First-principles data

formula; symmetry; method; result; lab value
CuSn; R3̄m, No. 166; r2SCAN; "ρ 8.130 g/cm3; average distance from each atom to its closest neighbor 2.744 Å; unit cell dimension a 3.298 Å; lattice constant c 11.85 Å; shortest Sn nearest-neighbor distance 2.744 Å"; -
N2O; Pnma; r²SCAN+D3(BJ); "ρ 1.612 g/cm3; average distance from each atom to its closest neighbor 1.144 Å"; N2O (solid, Pa-3): density = 1.605 g/cm³ (78 K)
inverse Heusler GaCoFe₂; -; r2SCAN; "ρ 8.502 g/cm3; average distance from each atom to its closest neighbor 2.480 Å; unit cell dimension a 5.726 Å; average distance from the Ga site to its 8 nearest neighbors 2.480 Å"; -
Hg₂CdMgSe₄; Pm, No. 6; HSE06; "ρ 6.203 g/cm3; average distance from each atom to its closest neighbor 2.625 Å; unit cell dimension a 7.060 Å; unit-cell edge length b 4.336 Å; lattice constant c 7.466 Å; cell angle beta (conventional cell) 90.03 degrees"; -
NaAgSe; Cmme; PBEsol; "ρ 4.350 g/cm3; average distance from each atom to its closest neighbor 2.599 Å; unit cell dimension a 6.944 Å; unit-cell edge length b 8.216 Å; lattice constant c 5.615 Å; average distance from the Se site to its 2 nearest neighbors 2.449 Å"; -
BaRbAs; P6₃/mmc, No. 194; HSE06; "ρ 4.720 g/cm3; average distance from each atom to its closest neighbor 3.431 Å; unit cell dimension a 5.781 Å; lattice constant c 7.237 Å; average distance from the Rb site to its 14 nearest neighbors 3.771 Å"; -
ScPdCu; I4mm; r2SCAN; "ρ 7.514 g/cm3; average distance from each atom to its closest neighbor 2.744 Å; unit cell dimension a 3.347 Å; lattice constant c 8.477 Å; average distance from the Sc site to its 10 nearest neighbors 2.775 Å"; -
titanium tritelluride; P2₁/m, No. 11; r²SCAN+D3(BJ); "ρ 6.599 g/cm3; average distance from each atom to its closest neighbor 2.805 Å; unit cell dimension a 5.889 Å; unit-cell edge length b 3.744 Å; lattice constant c 9.964 Å; cell angle beta (conventional cell) 99.39 degrees"; -
Fr3Cs2HBr4; C2/m; r2SCAN; "ρ 4.341 g/cm3; average distance from each atom to its closest neighbor 3.504 Å; unit cell dimension a 16.18 Å; unit-cell edge length b 7.305 Å; lattice constant c 11.45 Å; cell angle beta (conventional cell) 134.8 degrees"; -
ordered Si₀.₅Sn₀.₅; I2₁2₁2₁, No. 24; PBEsol; "ρ 4.577 g/cm3; average distance from each atom to its closest neighbor 2.497 Å; unit cell dimension a 5.967 Å; unit-cell edge length b 5.977 Å; lattice constant c 11.95 Å; average distance from the Sn site to its 2 nearest neighbors 2.605 Å"; -
strontium peroxide; Cmcm, No. 63; HSE06; "ρ 3.814 g/cm3; average distance from each atom to its closest neighbor 1.819 Å; unit cell dimension a 5.140 Å; unit-cell edge length b 8.282 Å; lattice constant c 4.893 Å; shortest Sr nearest-neighbor distance 2.510 Å"; SrO2 (I4/mmm): density = 4.78 g/cm³
Be₄S₃O; P4̄3m, No. 215; r2SCAN; "ρ 2.513 g/cm3; average distance from each atom to its closest neighbor 1.883 Å; unit cell dimension a 4.609 Å; average distance from the S site to its 4 nearest neighbors 2.086 Å"; -